First-principles data

Q: What does r²SCAN+rVV10 give for the reaction Mg-O + H2O → Mg-OH + H-O of one molecule with one Mg-O bond in MgAl₂O₄ (amorphous) (at one 2.05 Å bond picked as typical, with the attacked Mg bonded to 5 O, and the leaving O to 3 Al and 1 Mg at angles of 96°, 111° and 114° to the bond, at the transition state) (remark: a learned potential made the glass; other bonds change too; the attacked bond doesn't fully break)?
A: The distance from the attacked Mg to the leaving O is 2.22 Å, the distance from the attacked Mg to the molecule's O is 2.68 Å, the distance from the molecule's O to the transferred H is 1.20 Å and the distance from the leaving O to the transferred H is 1.18 Å.